trigonal ordered ZnSe₀.₅Te₀.₅ (P3m1), point defect Sb_Zn (next to 1 Se and 3 Te), 1 of 18 replaced; HSE06 hybrid DFT (remark: doubtful: it includes the strain energy of another functional's geometry); substitution energy 3.69 eV
D024 TiPd3 (P63/mmc), Pb substituting for Ti (site 2 of 2), 1 in 12; r2SCAN meta-GGA; substitution energy 1.51 eV
Mg3BN3 (P4/mmm), Cu substituting for B, 1 in 8; SCAN0 (remark: doubtful: a hybrid seldom loses a moment, so this one has probably kept a false state from its start); computed widest gap near the Fermi level 2.535 eV; computed gap between filled and empty levels 0.000 eV; net spin moment of the cell 0.000 μB; largest spin moment on one atom 0.000 μB
monoclinic VScO₄ (C2/c), point defect Ir_V, 1 of 4 replaced; r2SCAN meta-GGA; net spin moment of the cell 1.999 μB; largest spin moment on one atom 1.107 μB